Computed values

r2SCAN run on low-density amorphous InGaZnO4 (5.24 g/cm³), O atom (bonded to 1 In, 1 Ga and 2 Zn; to 1 In, 1 Ga and 1 Zn without the defect; 3.10 Å from the defect) at interstitial H (charge -1; as H on metal; nearest metals Zn at 1.7 Å, Zn at 1.8 Å, Ga at 3.3 Å, In at 3.5 Å and In at 3.6 Å) (remark: such values missed their lab check; a learned potential made the glass; usually not the lowest form at this charge; includes a lasting rearrangement of the glass) finished: ¹⁷O NMR quadrupolar coupling parameter C_Q = -3.00 MHz, ηQ = 0.86